Computed values

1. GeSb<sub>4</sub>S<sub>7</sub> in P2<sub>1</sub>/m, #11, (001) surface, outermost layer S, subsurface Sb, from the bulk band edges: HSE06 E<sub>vac</sub> − E<sub>CBM</sub> 4.17 eV
2. Mg2SnSiP4 in I-4, As on Si's site: r2SCAN with HSE06 band edges number of unpaired electrons in the +1 charge state 0.00, number of unpaired electrons in the 0 charge state 1, number of unpaired electrons in the -1 charge state 0.00
3. gersdorffite-P213 (NiAsS): r2SCAN shortest As–S bond length 2.30 Å, shortest Ni–S bond length 2.35 Å
4. YWN<sub>3</sub> in P2<sub>1</sub>/m, #11, missing W atom: r2SCAN with HSE06 band edges (2+/4+) CTL above the VBM 0.19 eV, (2+/4+) CTL below the CBM 2.20 eV, (+/2+) CTL above the VBM 1.65 eV, (+/2+) CTL below the CBM 0.73 eV, (0/+) CTL above the VBM 1.73 eV, donor ionization energy (0/+) 0.66 eV